Calculated properties

PBE predicts that an iron(001) slab in Fm-3m, No. 225 (film thickness 5.1 Å) (remark: doubtful) has a density of states N(E) averaged over approximately EF ± 0.2 eV of 2.587 states/eV per atom. LDA gives a thin (11-20)-oriented layer of niobium nitride (roughly 9 Å in thickness, outermost Nb sites occupied by Al) (remark: doubtful) a density of states N(E) averaged over approximately EF ± 0.2 eV of 0.161 states/eV per atom.